Calculated properties

* tetragonal Ir1 Zr2 (I4/mcm, #140), +1% biaxial strain in the (001) plane: DFT (LDA) electronic DOS in a window of about ±0.2 eV centered on the Fermi energy 1.150 states/eV per atom, energy difference ΔE with respect to the unstrained lattice 3.707 meV per atom, average of the two in-plane principal stresses (tension taken as positive) 2.975 GPa
* rhombohedral As1 Cd2 Cl1 (R-3m, #166): DFT-PBEsol electronic DOS in a window of about ±0.2 eV centered on the Fermi energy 0.210 states/eV per atom, average vF 5.670 10⁵ m/s
* VMoGe2Si2 (F222): DFT-PBE electronic DOS in a window of about ±0.2 eV centered on the Fermi energy 0.582 states/eV per atom
* WC-type TaC: DFT-PBE electronic DOS in a window of about ±0.2 eV centered on the Fermi energy 0.807 states/eV per atom, average vF 3.744 10⁵ m/s
* cubic Ru (Fm-3m, #225): DFT (LDA) electronic DOS in a window of about ±0.2 eV centered on the Fermi energy 1.040 states/eV per atom, average vF 7.067 10⁵ m/s, arithmetic mean of the Voigt and Reuss shear moduli 215.1 GPa, Young's modulus (Voigt–Reuss–Hill average) 539.3 GPa, c11 551.8 GPa, c12 271.2 GPa; vs expt.: Ru (P63/mmc): shear modulus 172 GPa, Young's modulus 413.7 GPa (polycrystal, 293 K)
* PtPdGeSi (Pm), +0.8% uniaxial strain along [100]: DFT-r2SCAN electronic DOS in a window of about ±0.2 eV centered on the Fermi energy 0.271 states/eV per atom, energy difference ΔE with respect to the unstrained lattice 0.423 meV per atom, uniaxial stress (tension positive) 1.218 GPa
* rhombohedral Ga2 P5 Sb3 (R3m, #160): DFT-PBEsol electronic DOS in a window of about ±0.2 eV centered on the Fermi energy 0.281 states/eV per atom
* orthorhombic Co1 Fe4 (Fmmm, #69), +2% uniaxial strain along [010], other dimensions held: DFT-PBE electronic DOS in a window of about ±0.2 eV centered on the Fermi energy 0.774 states/eV per atom, spin polarisation near the Fermi level -5.83 %, maximum local spin moment 2.542 μB, energy difference ΔE with respect to the unstrained lattice 3.561 meV per atom, uniaxial stress (tension positive) 5.378 GPa
* Zr3CN2 (P-3m1), +1% biaxial strain in the (0001) plane: DFT-PBEsol electronic DOS in a window of about ±0.2 eV centered on the Fermi energy 0.300 states/eV per atom, energy difference ΔE with respect to the unstrained lattice 3.600 meV per atom, average of the two in-plane principal stresses (tension taken as positive) 4.968 GPa
* γ-TiH (P42/mmc), -1.2% biaxial strain in the (001) plane: DFT-PBEsol (remark: doubtful: the k-mesh, or the interpolation on it, may be too coarse) electronic DOS in a window of about ±0.2 eV centered on the Fermi energy 0.583 states/eV per atom
* cubic Ba1 Hg3 (Pm-3m, #221): PBEsol+D3(BJ) electronic DOS in a window of about ±0.2 eV centered on the Fermi energy 0.900 states/eV per atom
* tetragonal Ba1 P2 Pd2 (P4/mmm, #123), on the lattice of BaPd2As2: vdW-DF-cx (remark: doubtful) electronic DOS in a window of about ±0.2 eV centered on the Fermi energy 0.256 states/eV per atom
* Cu1 O2 Sn1, two-dimensional crystal: DFT-PBEsol electronic DOS in a window of about ±0.2 eV centered on the Fermi energy 0.219 states/eV per atom
* In (Im-3m): DFT-PBEsol electronic DOS in a window of about ±0.2 eV centered on the Fermi energy 0.454 states/eV per atom, average vF 15.36 10⁵ m/s, c11 42.19 GPa, c12 45.03 GPa, c44 12.06 GPa
* cubic Cl6 Rb2 W1 (Fm-3m, #225): DFT (LDA) electronic DOS in a window of about ±0.2 eV centered on the Fermi energy 1.282 states/eV per atom
* trigonal Re2 S2 Se1 Te1 (P3m1, #156): DFT-r2SCAN electronic DOS in a window of about ±0.2 eV centered on the Fermi energy 0.566 states/eV per atom, spin polarisation near the Fermi level 15.85 %, maximum local spin moment 0.646 μB
* monoclinic Co1 Ni4 Ru3 (P2/m, #10): DFT-PBEsol electronic DOS in a window of about ±0.2 eV centered on the Fermi energy 1.460 states/eV per atom, spin polarisation near the Fermi level -22.80 %, maximum local spin moment 1.698 μB
* hexagonal Fe2 S1 Se1 (P-6m2, #187), at 2 GPa: DFT-PBEsol electronic DOS in a window of about ±0.2 eV centered on the Fermi energy 0.992 states/eV per atom, average vF 2.553 10⁵ m/s
* rhombohedral Cu1 Ta1 (R-3m, #166): DFT-r2SCAN electronic DOS in a window of about ±0.2 eV centered on the Fermi energy 0.715 states/eV per atom
* orthorhombic Au1 In3 P4 (Pmmm, #47): PBE+D3(BJ) electronic DOS in a window of about ±0.2 eV centered on the Fermi energy 0.363 states/eV per atom
* hexagonal Al4 La1 Ti1 (P6/mmm, #191), +1.5% uniaxial strain along [11-20]: PW91 electronic DOS in a window of about ±0.2 eV centered on the Fermi energy 0.626 states/eV per atom
* PtNiSi2 (Pmn21): LDA (VWN) electronic DOS in a window of about ±0.2 eV centered on the Fermi energy 0.272 states/eV per atom
* trigonal Co2 Ni1 Si3 V3 (P3m1, #156): DFT-r2SCAN electronic DOS in a window of about ±0.2 eV centered on the Fermi energy 0.344 states/eV per atom, spin polarisation near the Fermi level 86.61 %, maximum local spin moment 0.950 μB
* L12 TaRh3 (Pm-3m, #221): WC electronic DOS in a window of about ±0.2 eV centered on the Fermi energy 0.530 states/eV per atom, average vF 5.321 10⁵ m/s
* tetragonal O6 Pb2 Ta1 Ti1 (P4/mmm, #123): DFT (LDA) electronic DOS in a window of about ±0.2 eV centered on the Fermi energy 0.271 states/eV per atom
* orthorhombic Ge2 Pb1 Sn1 (Pmm2, #25), -1.6% biaxial strain in the (100) plane: DFT-PBEsol electronic DOS in a window of about ±0.2 eV centered on the Fermi energy 0.178 states/eV per atom, energy difference ΔE with respect to the unstrained lattice 3.305 meV per atom, average of the two in-plane principal stresses (tension taken as positive) -1.109 GPa
* monoclinic C3 Ge5 Si2 (Cm, #8): LAK electronic DOS in a window of about ±0.2 eV centered on the Fermi energy 0.215 states/eV per atom
* L11 PdPt: DFT (LDA) electronic DOS in a window of about ±0.2 eV centered on the Fermi energy 1.907 states/eV per atom, average vF 3.385 10⁵ m/s
* rhombohedral C1 Si3 (R3m, #160): DFT-PBE electronic DOS in a window of about ±0.2 eV centered on the Fermi energy 0.183 states/eV per atom, average vF 6.501 10⁵ m/s
* monoclinic Ag3 Pt1 Sn4 (P2/m, #10): vdW-DF2 electronic DOS in a window of about ±0.2 eV centered on the Fermi energy 0.487 states/eV per atom
* rutile PdO2: DFT-r2SCAN electronic DOS in a window of about ±0.2 eV centered on the Fermi energy 0.629 states/eV per atom
* Mo1 S10 Ta4, two-dimensional crystal, +1.6% biaxial strain in its plane: DFT (LDA) electronic DOS in a window of about ±0.2 eV centered on the Fermi energy 0.524 states/eV per atom